First-principles data

the gas-phase ion-pair formation e⁻ + SiMe2(nBu) → SiMe2⁻ + nBu⁺ (rearranged) + e⁻ by B2GP-PLYP-D3(BJ)//ωB97X-D3(BJ) (remark: not checked against measurements) → thermochemical threshold at 0 K 9.19 eV
dipolar dissociation (DD) channel e⁻ + TaOBr2 → O⁻ + [TaBr2]⁺ + e⁻ (gas phase) by PBE0-D3(BJ)//ωB97X-D3(BJ) (remark: not checked against measurements) → thermochemical threshold at 0 K 14.13 eV